Simulation summary

The reaction [C6H4FN]H* + Hf(NMe2)4 → [C6H4FN]Hf(NMe2)3* + HNMe2 (Hf(NMe2)4 = tetrakis(dimethylamido)hafnium) at a full inhibitor layer of FC6H4NH2 (bound by FC6H4NH2 + OH* → C6H5NF* + H2O; 3.3 per nm²) on amorphous HfO₂ film surface with an areal OH density of 6.7/nm² (lateral cell area: 1.19 nm²) was studied in r2SCAN+rVV10 (remark: an unconfirmed saddle; one patch of a glass that a learned potential made; other bonds change too), where its reacting H-N distance at the transition state (shorter of two) equals 1.22 Å, its reacting H-N distance at the transition state (longer of two) equals 1.40 Å, its reacting Hf-N distance at the transition state (shorter of two) equals 2.24 Å and its reacting Hf-N distance at the transition state (longer of two) equals 3.66 Å.

Within r2SCAN+rVV10, the reaction N-H* + Hf(NMe2)4 → N-Hf(NMe2)3* + HNMe2 (Hf(NMe2)4 = tetrakis(dimethylamido)hafnium) at a full inhibitor layer of (dimethylamino)trimethylsilane (bound by SiMe3(NMe2) + H* → SiC3H9* + C2H7N; 2.5 per nm²), less one molecule per cell, on a-Si₂N₂O with NH₂, OH and NH surface densities of 1.7, 3.4 and 3.4 nm⁻² (lateral cell area: 1.18 nm²) (remark: one patch of a glass that a learned potential made; the slab has a lower form) is found to have a reacting H-N distance at the transition state (shorter of two) of 1.28 Å, a reacting H-N distance at the transition state (longer of two) of 1.32 Å, a reacting Hf-N distance at the transition state (shorter of two) of 2.21 Å and a reacting Hf-N distance at the transition state (longer of two) of 2.70 Å.

Within r2SCAN+rVV10, the reaction Ru(acac)2(CO)2 → C12H13O6Ru* + H* (by C-H scission, with the H going to the surface's N; Ru(acac)2(CO)2 = bis(acetylacetonato)dicarbonylruthenium) at a full inhibitor layer of bis(dimethylamino)dimethylsilane (bound by SiMe2(NMe2)2 → SiC4H12N* + C2H6N*; 1.1 per nm²) on bare TiN(100) slab (lateral cell area: 1.78 nm²) is found to have a reacting H-N distance at the transition state of 1.24 Å, a reacting C-H distance at the transition state of 1.57 Å and a reacting C-Ti distance at the transition state of 2.54 Å.

Within r2SCAN+rVV10, the reaction [C6H5N]H* + Hf(NMe2)4 → [C6H5N]Hf(NMe2)3* + HNMe2 (Hf(NMe2)4 = tetrakis(dimethylamido)hafnium) at a full inhibitor layer of aniline (bound by aniline → C6H6N* + H*; 3.6 per nm²), less one molecule per cell, on unpassivated (111)-oriented CoSi₂ with a terminal Si-Co-Si trilayer (lateral cell area: 1.10 nm²) (remark: an unconfirmed saddle) is found to have a reacting H-N distance at the transition state (shorter of two) of 1.26 Å, a reacting H-N distance at the transition state (longer of two) of 1.38 Å, a reacting Hf-N distance at the transition state (shorter of two) of 2.16 Å and a reacting Hf-N distance at the transition state (longer of two) of 3.84 Å.

Within r2SCAN+rVV10, the reaction O-H* + Hf(NMe2)4 → O-Hf(NMe2)3* + HNMe2 (Hf(NMe2)4 = tetrakis(dimethylamido)hafnium) at a full inhibitor layer of octylphosphonic acid (bound by OctPO3H2 + OH* → PC8H18O3* + H2O; 4.1 per nm²), less one molecule per cell, on amorphous SiO₂ film surface with an areal OH density of 4.1/nm² (lateral cell area: 1.45 nm²) (remark: an unconfirmed saddle; one patch of a glass that a learned potential made; the reference layer relaxed to a lower form; the slab has a lower form) is found to have a reacting H-N distance at the transition state of 1.37 Å, a reacting Hf-O distance at the transition state of 3.26 Å, a reacting O-H distance at the transition state of 1.16 Å and a reacting Hf-N distance at the transition state of 2.19 Å.

Within r2SCAN+rVV10, the reaction [C6H5N]H* + Mo(NMe2)4 → [C6H5N]Mo(NMe2)3* + HNMe2 (Mo(NMe2)4 = tetrakis(dimethylamido)molybdenum) at a full inhibitor layer of aniline (bound by aniline → C6H6N* + ½ H2; 2.7 per nm²) on clean (110) surface of tungsten (lateral cell area: 1.48 nm²) is found to have a reacting H-N distance at the transition state (shorter of two) of 1.24 Å, a reacting H-N distance at the transition state (longer of two) of 1.38 Å, a reacting Mo-N distance at the transition state (shorter of two) of 2.30 Å and a reacting Mo-N distance at the transition state (longer of two) of 2.37 Å.

The reaction [C6H5N]H* + Hf(NMe2)4 → [C6H5N]Hf(NMe2)3* + HNMe2 (Hf(NMe2)4 = tetrakis(dimethylamido)hafnium) at a full inhibitor layer of aniline (bound by aniline → C6H6N* + H*; 2.7 per nm²) on pristine NiSi(010) in the Pnma setting, where b is the smallest lattice parameter (lateral cell area: 1.13 nm²) was studied in r2SCAN+rVV10 (remark: an unconfirmed saddle; other bonds change too; the slab has a lower form), where its reacting H-N distance at the transition state (shorter of two) equals 1.22 Å, its reacting H-N distance at the transition state (longer of two) equals 1.41 Å, its reacting Hf-N distance at the transition state (shorter of two) equals 2.26 Å and its reacting Hf-N distance at the transition state (longer of two) equals 2.50 Å.

The reaction O-H* + Hf(NMe2)4 → O-Hf(NMe2)3* + HNMe2 (Hf(NMe2)4 = tetrakis(dimethylamido)hafnium) at a full inhibitor layer of aniline (bound by aniline + OH* → C6H6N* + H2O; 3.3 per nm²) on hydroxylated (0001) face of hexagonal La₂O₃ at an areal OH density of 10.0 nm⁻² (lateral cell area: 1.20 nm²) was studied in r2SCAN+rVV10 (remark: an unconfirmed saddle; the slab has a lower form; the surface has many forms, and lower ones may exist), where its reacting H-N distance at the transition state equals 3.29 Å, its reacting Hf-O distance at the transition state equals 2.85 Å, its reacting O-H distance at the transition state equals 0.97 Å and its reacting Hf-N distance at the transition state equals 2.12 Å.